## CeIrAl4Ga2 (P4/mmm), on the lattice of CeIrAl4Si2
HSE06 results
remark: doubtful: a missing or small moment may come from starting with too little spin, or none
mean density of states in a window of roughly ±0.2 eV centred on EF: 0.297 states/eV per atom

## EuCoRh4P2 (#71)
PBEsol results
mean density of states in a window of roughly ±0.2 eV centred on EF: 1.208 states/eV per atom
spin polarization around the Fermi energy: 51.40 %
maximum site-projected spin moment: 6.588 μB

## Ag5Au2 (#139), biaxial ε∥ = +2%, (100) plane
HSE06 results
remark: doubtful: the k-mesh, or the interpolation on it, may be too coarse
mean density of states in a window of roughly ±0.2 eV centred on EF: 0.202 states/eV per atom

## PdAgGa2 (P4/mmm), on the lattice of PdCuGa2
LDA results
mean density of states in a window of roughly ±0.2 eV centred on EF: 0.284 states/eV per atom
average Fermi velocity: 9.095 10⁵ m/s

## MnFe2Pt2Pd (#123), in the unit cell of MnFe2Pt2Ni
r²SCAN results
mean density of states in a window of roughly ±0.2 eV centred on EF: 0.575 states/eV per atom
spin polarization around the Fermi energy: -52.12 %
maximum site-projected spin moment: 3.917 μB

## U2OsC2 (I4/mmm), +2.4% biaxial strain in the (001) plane
r²SCAN results
mean density of states in a window of roughly ±0.2 eV centred on EF: 0.936 states/eV per atom
maximum site-projected spin moment: 0.918 μB

## Zn4Cu3 (#139), -3% [110] uniaxial strain
HSE06 results
mean density of states in a window of roughly ±0.2 eV centred on EF: 0.195 states/eV per atom

## LaCoGe3 (#107), biaxial ε∥ = +1%, (001) plane
r²SCAN results
mean density of states in a window of roughly ±0.2 eV centred on EF: 0.372 states/eV per atom
total energy per atom referenced to zero strain: 2.254 meV/atom
mean in-plane stress σ∥ (positive = tensile): 1.989 GPa